{"formula": "3C-SiC (F-43m) with O on 6.25% of the Si sites (3.0×10²¹ cm⁻³)", "case": "periodic array of neutral dopants, at the undoped r2SCAN lattice, site symmetry mm2, no spin-orbit coupling", "xc": "TASK on r2SCAN geometries", "remark": "not checked against measurements; other states lie between the host-like edges", "calculated Eg(doped) − Eg(undoped), taken between host-like band edges [eV]": 0.458}
{"formula": "fluorine-doped 2H-MoSe₂ (P63/mmc) at a doping level of 6.7×10²⁰ atoms/cm³ (2.08% Se-site substitution)", "case": "bulk, supercell with neutral dopants, fixed undoped r2SCAN+rVV10 lattice, Wyckoff site symmetry m, spin-orbit coupling omitted", "xc": "TASK on r2SCAN+rVV10 geometries", "remark": "not checked against measurements; another form is close in energy, and other methods may prefer it; other states lie between the host-like edges", "calculated Eg(doped) − Eg(undoped), taken between host-like band edges [eV]": 0.021}
{"formula": "Zn₂SnO₄ (P₄₁₂₂) with Cl replacing 6.25% of the O atoms, i.e. 3.1×10²¹ Cl atoms per cm³", "case": "periodic array of neutral dopants, site beside 3 Zn and 1 Sn, at the undoped r2SCAN lattice, no spin-orbit coupling", "xc": "TASK on r2SCAN geometries", "remark": "the same calculation in HSE06 missed its lab check", "calculated Eg(doped) − Eg(undoped), taken between host-like band edges [eV]": -0.043}
{"formula": "InGaZnO₄ (space group R3m) doped with 1.4×10²¹ cm⁻³ Ce on 11.1% of the Zn sites", "case": "crystalline, Ga and Zn in distinct layers, ordered neutral dopants, lattice constants fixed at pristine r2SCAN values, SOC neglected", "xc": "HSE06 on r2SCAN geometries", "remark": "this method missed its lab check", "calculated Eg(doped) − Eg(undoped), taken between host-like band edges [eV]": 0.066}